Calculated properties

KBaP [F-43m], -1.2% biaxial strain in the (110) plane by HSE06 (remark: doubtful) => directional harmonic mean hole mass ⟨1/mh*⟩⁻¹ 1.232 m_0
SrPtO₃ [No. 182], fixed CaPtO₃ cell by LDA => directional harmonic mean hole mass ⟨1/mh*⟩⁻¹ 1.845 m_0
SrZrN₂ [No. 122] by r2SCAN-L => directional harmonic mean hole mass ⟨1/mh*⟩⁻¹ 1.223 m_0
CaMg2S3 [C2/c] by r2SCAN => directional harmonic mean hole mass ⟨1/mh*⟩⁻¹ 0.561 m_0, total-energy difference E − E(ordered Immm) -1.433 meV per atom